DFT results

Calculations on 2H-carborundum with non-SCC DFTB (tight binding) yield a relative energy vs. the R3m polymorph of 11.05 meV atom⁻¹.